Computed values

| formula | space group | theory | result |
|---|---|---|---|
| monoclinic Sc2Ni2Ge | C2/c | r²SCAN | shortest Ni–Ni bond length 2.35 Å; closest Ni–Ge contact distance 2.41 Å; closest Sc–Ni contact distance 2.69 Å |
| cubic Sc12Ni6Ga | Im-3 | r²SCAN | shortest Ni–Ni bond length 2.33 Å; closest Sc–Ni contact distance 2.45 Å; closest Sc–Ga contact distance 3.14 Å |
| tetragonal Sr2CaGaO | P4/mmm | r2SCAN+rVV10 | closest Ca–O contact distance 2.31 Å; closest Sr–O contact distance 2.60 Å; closest Sr–Ga contact distance 3.47 Å |
| Cs2CaAt2Cl2 | I4/mmm | r2SCAN+rVV10 | closest Ca–Cl contact distance 2.73 Å; closest Ca–At contact distance 3.21 Å; closest Cs–Cl contact distance 3.67 Å |